Computed values

We ran DFT (PBEsol) on Pd9HfPb2 in P-3m1 and found that its density of states within about 0.4 eV of the Fermi level is 0.257 states/eV per atom.

When VTiW2O8 in Cmmm is calculated with r2SCAN-L (remark: not the ground state), the density of states within about 0.4 eV of the Fermi level is 0.329 states/eV per atom, the spin polarisation near the Fermi level is 35.31 % and the largest spin moment on one atom is 1.818 μB.